ZnMgO₂ (Pmc2₁), nitrogen replacing oxygen, an ordered alloy, on the 2a site with 2 Mg + 2 Zn neighbours at a mean 1.98 Å; DD-RSH-CAM (remark: an unsure finite-size correction; a charge may not be stable; the host's gap may be too wide; this method missed its lab check); ε(4+/5+) − E_v 0.97 eV; E_c − ε(4+/5+) 4.76 eV